DFT results

| crystal | system | method | remark | lowest-formation-energy charge state with the Fermi level at the valence band edge of 4H-SiC [e] | equilibrium charge state at E_F = E_C in 4H-SiC [e] |
|---|---|---|---|---|---|
| O vacancy with added F near the interface of nitrided SiO2 on the polar faces of 4H-SiC | 0.9 Å into the amorphous SiO2 from interface 1, the Si face, (0001), of 4H-SiC against nitrided SiO2 | HISS | one site in one model; shallow levels aren't counted | 1 | -1 |